crystal, case, functional, remark, ⁷¹Ga NMR quadrupolar coupling parameter C_Q [MHz]
amorphous InGaZnO4 of low density (5.24 g/cm³), "Ga atom (bonded to 4 O; 2.75 Å from the defect) at interstitial H (charge -1; as H on metal; nearest metals Zn at 1.8 Å, In at 1.9 Å, Zn at 2.7 Å, Ga at 2.7 Å and In at 2.8 Å)", HSE06 on r2SCAN geometries, such values missed their lab check; a learned potential made the glass; usually not the lowest form at this charge; includes a lasting rearrangement of the glass, 19.8